compound & symmetry & method & result \\
\hline
HfB12 & Fm-3m, no. 225 & r2SCAN meta-GGA & Hf-projected mean phonon frequency 83 1/cm; B-projected mean phonon frequency 682 1/cm \\
LiGaV4O8 & I-4, no. 82 & r²SCAN+U & Li-projected mean phonon frequency 424 1/cm; Ga-projected mean phonon frequency 242 1/cm; V-projected mean phonon frequency 293 1/cm; O-projected mean phonon frequency 470 1/cm \\
KSrBe2(BO3)2F & P6_3/m, no. 176 & r2SCAN meta-GGA & K-projected mean phonon frequency 142 1/cm; Sr-projected mean phonon frequency 132 1/cm; Be-projected mean phonon frequency 671 1/cm; B-projected mean phonon frequency 916 1/cm; O-projected mean phonon frequency 509 1/cm; F-projected mean phonon frequency 288 1/cm \\
MgMoO4 & Cmcm, no. 63 & r2SCAN meta-GGA & Mg-projected mean phonon frequency 298 1/cm; Mo-projected mean phonon frequency 298 1/cm; O-projected mean phonon frequency 458 1/cm \\
α-SbO2 & - & r2SCAN meta-GGA & Sb-projected mean phonon frequency 197 1/cm; O-projected mean phonon frequency 444 1/cm \\
ScInS3 & P2_1/m, no. 11 & r²SCAN+rVV10 & Sc-projected mean phonon frequency 204 1/cm; In-projected mean phonon frequency 117 1/cm; S-projected mean phonon frequency 237 1/cm \\
Ca2AgRh3O8 & R3m, no. 160 & r2SCAN meta-GGA & Ag-projected mean phonon frequency 88 1/cm; Ca-projected mean phonon frequency 231 1/cm; Rh-projected mean phonon frequency 252 1/cm; O-projected mean phonon frequency 450 1/cm \\
PdSeO3 & Pnma, no. 62 & r2SCAN meta-GGA & Pd-projected mean phonon frequency 186 1/cm; Se-projected mean phonon frequency 251 1/cm; O-projected mean phonon frequency 448 1/cm \\
Ti4P3 & I-43d & r2SCAN meta-GGA & Ti-projected mean phonon frequency 216 1/cm; P-projected mean phonon frequency 309 1/cm \\
KHoBeF6 & P2_1/m, no. 11 & r2SCAN meta-GGA & K-projected mean phonon frequency 115 1/cm; Ho-projected mean phonon frequency 149 1/cm; Be-projected mean phonon frequency 727 1/cm; F-projected mean phonon frequency 301 1/cm \\
LaAl(BO3)2 & R-3, no. 148 & r2SCAN meta-GGA & La-projected mean phonon frequency 111 1/cm; Al-projected mean phonon frequency 409 1/cm; B-projected mean phonon frequency 915 1/cm; O-projected mean phonon frequency 513 1/cm \\
ordered ZnTe0.2Se0.8 & I-4m2, no. 119 & r2SCAN meta-GGA & Zn-projected mean phonon frequency 144 1/cm; Te-projected mean phonon frequency 123 1/cm; Se-projected mean phonon frequency 158 1/cm \\
Sr2FePtO6 & P2_1/c, no. 14 & r²SCAN+U & Sr-projected mean phonon frequency 126 1/cm; Fe-projected mean phonon frequency 222 1/cm; Pt-projected mean phonon frequency 203 1/cm; O-projected mean phonon frequency 383 1/cm \\
sigma-Ni2P2O7 & P2_1/c, no. 14 & r²SCAN+U & Ni-projected mean phonon frequency 203 1/cm; P-projected mean phonon frequency 651 1/cm; O-projected mean phonon frequency 533 1/cm \\
FePdO4 & I4_1md, no. 109 & r²SCAN+U & ⟨ωph⟩ 373 1/cm; θD (from mean phonon frequency) 715 K; widest phononic band gap 40 1/cm; phonon zero-point energy EZP 69.3 meV atom⁻¹; heat capacity per unit mass at constant volume and 298 K 0.497 J/g·K \\
Gd7LuO12 & I2_12_12_1, no. 24 & r2SCAN meta-GGA & Gd-projected mean phonon frequency 143 1/cm; Lu-projected mean phonon frequency 137 1/cm; O-projected mean phonon frequency 388 1/cm \\
CdCN2 & R-3m, no. 166 & r2SCAN meta-GGA & Cd-projected mean phonon frequency 116 1/cm; C-projected mean phonon frequency 846 1/cm; N-projected mean phonon frequency 561 1/cm \\
double perovskite Nd2MgTiO6 & - & r2SCAN meta-GGA & Nd-projected mean phonon frequency 134 1/cm; Mg-projected mean phonon frequency 352 1/cm; Ti-projected mean phonon frequency 323 1/cm; O-projected mean phonon frequency 415 1/cm \\
BiPt3O8 & P6_3mc, no. 186 & r2SCAN meta-GGA & ⟨ωph⟩ 378 1/cm; θD (from mean phonon frequency) 725 K; widest phononic band gap 25 1/cm; phonon zero-point energy EZP 70.3 meV atom⁻¹; heat capacity per unit mass at constant volume and 298 K 0.240 J/g·K \\
SrY2O4 & Cmcm & r2SCAN meta-GGA & Sr-projected mean phonon frequency 141 1/cm; Y-projected mean phonon frequency 194 1/cm; O-projected mean phonon frequency 371 1/cm \\
Cs2NaInF6 & Fm-3m & r2SCAN meta-GGA & Cs-projected mean phonon frequency 73 1/cm; Na-projected mean phonon frequency 180 1/cm; In-projected mean phonon frequency 181 1/cm; F-projected mean phonon frequency 242 1/cm \\
NdNi2Ge2 & I4/mmm, no. 139 & r2SCAN meta-GGA & Nd-projected mean phonon frequency 109 1/cm; Ni-projected mean phonon frequency 162 1/cm; Ge-projected mean phonon frequency 176 1/cm \\
Gd2OS2 & P2_1/c, no. 14 & r2SCAN meta-GGA & Gd-projected mean phonon frequency 120 1/cm; O-projected mean phonon frequency 396 1/cm; S-projected mean phonon frequency 226 1/cm \\
MnPS4 & C2/m, no. 12 & r²SCAN+rVV10 & ⟨ωph⟩ 270 1/cm; θD (from mean phonon frequency) 518 K; widest phononic band gap 0 1/cm; phonon zero-point energy EZP 50.2 meV atom⁻¹; heat capacity per unit mass at constant volume and 298 K 0.602 J/g·K \\